monoclinic ZrWO₅ [Pm, no. 6]
functional: DFT (r2SCAN)
remark: doubtful
me*: 0.76 m₀

Mg4HfSnSi2N8 [P1]
functional: DFT-PBEsol
me*: 0.33 m₀

tetragonal Na₂TaNbO₆ [P4/mmm, no. 123]
functional: DFT-PBEsol
remark: doubtful
me*: 0.39 m₀

LaHf2TaO8 [I-4]
functional: DFT (r2SCAN)
remark: doubtful
me*: 2.19 m₀

Zn5Hg2SeTe6 [Imm2]
functional: PBE+D4
me*: 0.04 m₀

monoclinic CuInSi₂O₆ [C2/c, no. 15]
functional: DFT-PBE
me*: 0.79 m₀

trigonal HfSnSi₂O₈ [P3, no. 143]
functional: DFT-PBE
me*: 1.02 m₀

monoclinic Al₆P₄SbAs [Cm, no. 8]
functional: DFT-PBEsol
remark: doubtful
me*: 0.31 m₀

rhombohedral CdHgZn₃S₅ [R3m, no. 160], +1.6% equibiaxial strain in (0001)
functional: DFT-PBEsol
me*: 0.11 m₀

cubic Ba2BiTaO6 [Fm-3m], -1.5% uniaxial strain along [001]
functional: DFT-PBEsol
me*: 0.67 m₀

rhombohedral Pb₂SnTiO₆ [R3m, no. 160]
functional: PBEsol+U
me*: 0.38 m₀

Sn3PO4F3 [R3], +0.5% biaxial strain in the (0001) plane
functional: DFT (LDA)
remark: doubtful
me*: 0.92 m₀

monoclinic In₂AlGaMg₂O₈ [Pm, no. 6]
functional: DFT (LDA)
me*: 0.25 m₀

monoclinic Sc₂InGaO₆ [Cm, no. 8]
functional: DFT (r2SCAN)
me*: 0.46 m₀

trigonal CSi₃ [P3, no. 143]
functional: mBJ
me*: 0.47 m₀

Sc2InAlO6 [R3], +1% biaxial strain in the (0001) plane
functional: DFT (LDA)
me*: 0.50 m₀